Computed values

Formula; Space group; Case; Functional; Remark; Result
BeH2; I-42d; (110)-oriented surface, 13.9 Å thick film; HSE06; -; electron affinity χ 3.14 eV
Cu2HgGeS3Se; Cm; Te_Se, 1/4 substitution; GAM; doubtful: it includes the strain energy of another functional's geometry; energy of substitution 0.47 eV
ordered Hf0.8Zr0.2S1.6Te0.4; -; Cl_S (site 2 of 4) in a sheet, 1/24 substitution; WC; doubtful: it includes the strain energy of another functional's geometry; energy of substitution -0.32 eV
CuAlTe2; I-42d; Fe substituting for Cu, 1 in 8; r2SCAN; -; "total spin magnetic moment of the cell 3 μB; largest on-site spin moment 2.803 μB"
Zn3Ta2O8; C2/c; Cr substituting for Ta, 1 in 4; PBEsol+DMFT; -; "largest screened d-shell local moment in the paramagnetic phase 1.089 μB; highest instantaneous on-site magnetic moment of the d electrons 1.837 μB"
AgAlSiTeSe3; P1; -; HSE06; -; Se–neighbour distance averaged over the 3 closest atoms 2.466 Å
Hf2ZrIr9; P4/mmm; Ta_Hf, 1/4 substitution; r2SCAN; doubtful; energy of substitution 0.24 eV
Al2B2P3Sb; R3m; -; PBEsol; without LO-TO splitting; highest phonon wavenumber at q = 0 (without LO–TO splitting) 743 cm⁻¹
Ru2Ni3CuAl6; P4mm; Cu_Al[0] (site 1 of 6), 48 atoms per supercell, pure elements as reference; PET-MAD-S 1.6 (machine-learned potential); -; energy of formation 2.66 eV
YCoC; P42/mmc; B_C, 1/8 substitution; HSE06; -; "N(E) within ~0.4 eV of E_F 0.211 states/eV per atom; spin polarization near E_F 16.08 %; total spin magnetic moment of the cell 13.35 μB; largest on-site spin moment 1.934 μB"
Ba2LaRh; P4/nmm; (101)-oriented surface, 12.0 Å thick film; HSE06; -; calculated band gap 0.00 eV
CaInF6; Fm-3m; (001) surface, 8.6 Å film; r2SCAN+D3(BJ); -; work function φ 10.23 eV